First-principles data

1. SnGeS4, sheet: r2SCAN calculated smallest valence-to-conduction band gap at the same k-point 1.460 eV
2. GeSb2SeTe3, sheet: PBE calculated smallest valence-to-conduction band gap at the same k-point 0.777 eV